Calculated properties

Compound	Symmetry	System	Method	Remark	ΔE vs. lowest-energy terrace site [eV]
cubic Cu	Fm-3m, no. 225	P atom adsorption on the (111) surface, unreconstructed, with the B step (close-packed, with a triangular microfacet), on the vicinal (332) surface with terraces 11.7 Å wide, one P per 7.6 Å of step, with P in the terrace's middle, bonded to 4 Cu of the terrace	PBEsol	not checked against measurements	0.07
cubic Al	Fm-3m, no. 225	H atom adsorption on the (111) surface, unreconstructed, with the B step (close-packed, with a triangular microfacet), on the vicinal (332) surface with terraces 13.1 Å wide, one H per 8.5 Å of step, with H at the step, bonded to 2 Al of the step's edge	r²SCAN+rVV10 on rescaled PBEsol geometries	not checked against measurements	-0.04